Computed values

2D NbOCl2 (monolayer, NbOI2 prototype), at -2% strain along the metal-oxygen chain axis with the other axis held, relaxed from a polar start | r2SCAN (remark: the same calculation in r2SCAN+rVV10 missed its lab check) | polar displacement of the metal atoms along the metal–oxygen chains: 0.043 Å